Calculated properties

r2SCAN-D4//rev-vdW-DF2 run on solid Fe(C13H9)(C5H5) (C13H9 has SMILES c1ccc2c(c1)cc1cccc[c-]12), molecular crystal, space group Cmc21, 2 formula units per primitive cell (remark: the same calculation in rev-vdW-DF2 missed its lab check on differences between like compounds) finished: static sublimation energy without vibrational contributions = 103.4 kJ mol⁻¹, enthalpy of sublimation at 298 K = 97.6 kJ mol⁻¹, D4 term of the sublimation energy excluding zero-point and thermal effects = 67.8 kJ mol⁻¹